Computed values

When Ca (111) in contact with TiO2-terminated SrTiO3 (001) is calculated with r²SCAN+rVV10, the spacing is 1.60 Å.
When the interface between Cr3Si and GaAs (001) is calculated with r²SCAN with HSE06 band edges (remark: this method failed a lab check: a barrier's change between two contacts on one III–V crystal; this method failed a lab check: a barrier's change between two nitrides or other such compounds on Si or Ge), the electron barrier is 0.52 eV and the hole barrier is 0.71 eV.
We ran r²SCAN with HSE06 band edges on VNi2 on β-Ga2O3(001) (remark: this method failed its lab check) and found that its electron barrier is 0.17 eV and its hole barrier is 4.01 eV.
We ran r²SCAN+rVV10 with HSE06 band edges on Ta (110) in contact with CaO (110) and found that its electron barrier is 1.20 eV.
We ran r²SCAN+rVV10 on Al (111) in contact with polar orthorhombic hafnia-structured ZrO2 (100) (remark: this method failed its lab check) and found that its work of separation is 1.39 J/m², its work of adhesion (at most twice the metal's surface energy) is 1.39 J/m² and its contact angle is 69 degrees.
When SnS (100) (Pnma) deposited on Ga2AsP (100) (P-4m2) [zincblende (110)] is calculated with r²SCAN+rVV10, the work of separation is 0.41 J/m², the shortest distance across is 2.31 Å and the interface dipole is -0.77 eV.
When the KNbO3–SrSnO3 heterointerface on a (001) KNbO3 substrate is calculated with a dielectric-dependent hybrid with spin–orbit coupling, the hole barrier from the first layer into the second is 0.671 eV, the theoretical first layer's gap is 2.889 eV and the theoretical second layer's gap is 4.494 eV.
When a-Al2O3 covered by crystalline TaW is calculated with r²SCAN with HSE06 band edges (remark: a learned potential made the glass; doubtful), the hole barrier is 4.193 eV.
We ran r²SCAN+rVV10 on TeO2 (101) (P4_12_12) deposited on TbPO4 (110) (I4_1/amd) and found that its work of separation is 0.73 J/m², its shortest distance across is 2.25 Å and its interface dipole is -0.78 eV.
When the a-CaMgO2/GaN interface is calculated with dielectric-dependent PBE0 (remark: a learned potential made the glass), the theoretical insulator gap is 5.275 eV.
We ran r²SCAN with HSE06 band edges on a-SiO2 covered by Y3Nb (remark: a learned potential made the glass; doubtful) and found that its hole barrier is 5.96 eV.
We ran r²SCAN+rVV10 with HSE06 band edges on Pm-3m ZrRu(100) on Pbcn Rh2O3(100) (remark: this method failed a lab check: a barrier's change between two metals on one substrate) and found that its electron barrier is 0.79 eV and its hole barrier is 1.77 eV.
We ran r2SCAN meta-GGA on thallium in cobalt at 700 K and found that its free energy of segregation to grain boundaries is -1.105 eV, its segregation energy at the deepest site is -1.479 eV and its volume added per dissolved atom is 10.810 Å³.
When the interface between ScSi and Si (110), with Zn segregated at the interface is calculated with r2SCAN meta-GGA, the interface energy is 0.93 J/m².
When a-Al2O3 covered by largely disordered AgZr, with 2 O/nm² at the interface is calculated with r2SCAN meta-GGA (remark: a learned potential made the glass), the work function of the parted electrode is 3.805 eV and the unrelaxed work of separation is 3.170 J/m².
We ran r²SCAN+rVV10 on TiN(001) on ZrO2(101) (tetragonal zirconia structure) (remark: this method failed a lab check: a work of adhesion's change between two substrates) and found that its work of separation is 1.49 J/m², its work of adhesion (at most twice the metal's surface energy) is 1.49 J/m² and its contact angle is 99 degrees.